Formula & Symmetry & Case & Functional & Result \\
\hline
Ga6Rh4Sr & P-6m2 & neutral Rh interstitial (Rh(i)), supercell of 33 atoms & GGA-PBEsol & DOS within ~0.4 eV of E_F 0.434 states/eV per atom \\
ditantalum silicide & I4/mcm & W atom occupying a Si lattice site (W(Si)), 1/8 substitution & r2SCAN meta-GGA & DOS within ~0.4 eV of E_F 0.645 states/eV per atom \\
HfZr3Mo2Ge4 & Amm2 & - & GGA-PBEsol & DOS within ~0.4 eV of E_F 0.376 states/eV per atom; mixing energy relative to Hf2MoGe2 and Zr2MoGe2 in the P4/mbm structure -0.372 meV atom⁻¹ \\
Fe2GePt5 & Pbam & Bi atom occupying a Ge lattice site (Bi(Ge)), 1/4 substitution & HSE06 hybrid DFT & DOS within ~0.4 eV of E_F 0.209 states/eV per atom; net spin magnetization integrated over the cell 0.002 Bohr magnetons; largest on-site spin moment 3.583 Bohr magnetons \\
CoTa2V3 & R-3m & Ti atom occupying a vanadium lattice site (Ti(V)), 1/12 substitution & GGA-PBEsol & DOS within ~0.4 eV of E_F 1.050 states/eV per atom \\
CoNi2Pd & I-4m2 & neutral vacant Ni site (Va(Ni)) (site 1 of 2), supercell of 32 atoms & GGA-PBEsol & DOS within ~0.4 eV of E_F 1.331 states/eV per atom; spin polarisation in the vicinity of the Fermi level -63.92 %; net spin magnetization integrated over the cell 26.38 Bohr magnetons; largest on-site spin moment 1.878 Bohr magnetons \\
Al2Ga2Se3S2 & Cm & - & PBEsol+D3(BJ) & DOS within ~0.4 eV of E_F 0.211 states/eV per atom \\
AuGaPt6 & P4/mmm & - & r2SCAN meta-GGA & DOS within ~0.4 eV of E_F 0.824 states/eV per atom \\
In2NbS6Ta2 & C2 & neutral Ta-on-In antisite defect (Ta(In)), supercell of 33 atoms & HSE06 hybrid DFT & DOS within ~0.4 eV of E_F 0.239 states/eV per atom \\
K2O6RuSc & Fm-3m & Ca atom occupying a Sc lattice site (Ca(Sc)), 1/4 substitution & r2SCAN+SOC & DOS within ~0.4 eV of E_F 0.369 states/eV per atom \\
PdSbSr & I4_1md & Ca atom occupying a Sr lattice site (Ca(Sr)), 1/10 substitution & r2SCAN meta-GGA & DOS within ~0.4 eV of E_F 0.419 states/eV per atom \\
Ca2NNiPt & P4/mmm & - & GGA-PBEsol & DOS within ~0.4 eV of E_F 0.387 states/eV per atom \\